orthorhombic YPtAlGe in Cmcm by r2SCAN meta-GGA => DOS near E_F (about ±0.2 eV) 0.521 states/eV per atom
rhombohedral NaFeAs2O6 in R3 by HSE06 hybrid DFT (remark: not the ground state) => E_f -1.42 eV atom⁻¹